Simulation summary

## cubic Y2O3 (Ia-3), Al on Y's site next to interstitial O, charge +2, C1 symmetry
RPBE at r2SCAN's lattice results
interatomic distance d_O–O from the defect O, averaged over 2 adjacent O atoms: 1.477 Å
mean Al–O distance (defect Al to 3 O neighbours): 1.873 Å

## Mo(CO)6 adsorbed on α-cristobalite SiO2(101) with 4.9 F per nm², coverage 0.61 per nm², intact
ωB97M-V//r2SCAN+rVV10 results
remark: not checked against measurements
adsorption energy, defined as E(adsorbate/surface) − E(surface) − E(free adsorbate): -0.53 eV

## molybdenum monocarbide (MoC) (P$\bar{6}$m2), Ir in solid solution, Δμ$_i$ ≤ 0 and vacancy E$_f$ ≥ 0 as the only bounds on the rich limits, no limits from other compounds
PBEsol on r2SCAN geometries results
remark: the same calculation in r2SCAN missed its lab check; may not be converged with the cell's size; this route is in doubt
equilibrium activation energy for diffusion by the C vacancy mechanism, relative to its most stable site (Mo-rich limit): 8.68 eV
Q (V_C mechanism, equilibrium, C-rich, from the most stable site): 10.03 eV

## polar Pca2₁ phase of Hf$_{0.5}$Zr$_{0.5}$O$_2$ with 6.25 cat.% La and 6.25 cat.% Ta, (001) film, biaxial strain ε = +2%, one quasi-random cation arrangement in a Hf$_{14}$Zr$_{14}$La$_2$Ta$_2$O$_{64}$ cell
DFT-r2SCAN results
remark: not checked against measurements
calculated band-gap energy (counting any defect levels): 4.21 eV

## amorphous Ga2O3, O atom (bonded to 3 Ga; 2.88 Å from the defect) (the lower in shift of 2 such) at an O vacancy holding one H (charge -1; as H on metal; the missing O was bonded to 3 Ga; nearest metals Ga at 1.6 Å, Ga at 1.9 Å, Ga at 2.1 Å, Ga at 3.2 Å and Ga at 3.4 Å)
DFT-r2SCAN results
remark: not checked against measurements; a learned potential made the glass; metals trap two of the electrons; without the cell's charged background, about 0.2 eV higher per unit of positive charge; with the core hole its sign may differ
initial-state ΔBE(O 1s) vs. the O mean in the defect-free film: -0.32 eV
ΔE$_B$(O 1s, initial state) with respect to the same site in the defect-free cell: -0.05 eV

## one hafnium atom on free-standing monolayer 1H-WSe$_2$ with a vacancy of one tungsten and all its six selenium neighbours
rev-vdW-DF2 on r2SCAN+rVV10 geometries results
remark: the same calculation in r2SCAN+rVV10 missed its lab check; includes a lasting relaxation of the sheet; the empty opening is metastable
binding energy at the most stable site, relative to the free atom (positive = bound): 8.69 eV
energy at the most stable site relative to an adatom on the pristine sheet: -7.05 eV

## 4H-silicon carbide, C vacancy paired with a Ge atom occupying a Si lattice site, 4H polytype, charge -2, on the C site with 4 Si at 1.89 Å and the Si site with 4 C at 1.89 to 1.90 Å, atom: Ge with 3 C at 2.00 to 2.04 Å and 1 Si at 2.55 Å, part of the defect
HSE06 ΔSCF on r2SCAN geometries results
remark: such values missed their lab check
Ge 2p BE shift referenced to the germanium-on-silicon defect with charge 0: -1.78 eV

## Si$_{0.5}$Ge$_{0.5}$(100)-(2×1):H surface (one H per dimer atom), reaction Si-H* + InMe3 → Si-InMe2* + CH4 (ligand exchange on a hydrogen-ended surface), A = 1.22 nm² per surface cell
transition-state theory on r2SCAN+rVV10 results
remark: not checked against measurements; one random arrangement of the alloy
log10[k(300 °C)/s⁻¹], starting from the adsorbed state: 3.6
log10[k(400 °C)/s⁻¹], starting from the adsorbed state: 4.9

## gaseous InFI2, name: fluorodiiodoindium
binary-encounter-Bethe (BEB) theory on G0W0 levels//ωB97X-D3(BJ) results
remark: not checked against measurements
⟨σ$_{ion}$ v⟩ for Maxwellian electrons at kT_e = 2 eV: 5.6e-16 m³/s
⟨σ$_{ion}$ v⟩ for Maxwellian electrons at kT_e = 3 eV: 4.4e-15 m³/s
⟨σ$_{ion}$ v⟩ for Maxwellian electrons at kT_e = 5 eV: 2.6e-14 m³/s
⟨σ$_{ion}$ v⟩ for Maxwellian electrons at kT_e = 10 eV: 1.2e-13 m³/s

## SiH$_3$N(CH$_2$)(CH$_3$) + CHF$_3$ abstraction channel of the gas-phase SiH$_3$N(CH$_3$)$_2$ + CF$_3$ reaction
transition-state theory with Eckart tunneling on r2SCAN-D4//ωB97X-D3(BJ) results
log₁₀ of the second-order rate constant (cm³ molecule⁻¹ s⁻¹) in the infinite-pressure limit at 100 °C: -13.6
log₁₀ of the second-order rate constant (cm³ molecule⁻¹ s⁻¹) in the infinite-pressure limit at 200 °C: -13.7
log₁₀ of the second-order rate constant (cm³ molecule⁻¹ s⁻¹) in the infinite-pressure limit at 300 °C: -13.7
log₁₀ of the second-order rate constant (cm³ molecule⁻¹ s⁻¹) in the infinite-pressure limit at 400 °C: -13.7

## Al2O3 on Ge(001), O atom (bonded to 3 Al at 1.70 to 1.87 Å; 2.5 Å from the defect's centre; 3.1 Å into the amorphous Al2O3 from the interface) at an O vacancy (charge 0; 3.5 Å into the amorphous Al2O3 from the interface) in a stack
r2SCAN ΔSCF on HSE06 geometries results
remark: atoms' shifts narrowly missed their lab check; one small model of the interface
O 1s BE shift (reference: mean peak position inside the amorphous Al$_2$O$_3$, defect absent): -0.66 eV

## amorphous InGaZnO$_4$ slab bearing 6.9 OH per square nanometer of surface, band of the skeletal bend at C bonded to three C and N (mixed with the rock of CH3 bonded to C; the highest in wavenumber of 3 such; one mode per cell) at the reacting site before the step O-H* + O-SiH2(NHtBu)* → (O)2SiH2* + tBuNH2 (earlier: SiH2(NHtBu)2 binds at O-H and loses NHtBu as tBuNH2), in-plane cell area of 1.2 nm²
r2SCAN+rVV10 results
remark: not checked against measurements; one small patch, and a learned potential made the glass
IR intensity per cell with the field normal to the surface: 0.0 km/mol